Compound; Space group; Case; Functional; MLIP migration barrier of interstitial Cu along the lowest-energy path [eV]
zinc tungsten nitride Zn3WN4; Pmn21; ion: Cu, by: interstitial, directions: 1; a learned potential (on structures that it relaxed and DFT didn't); 0.693
strontium erbium oxide SrEr2O4; Pnma; ion: Cu, by: interstitial, directions: 1; a learned potential (on structures that it relaxed and DFT didn't); 0.582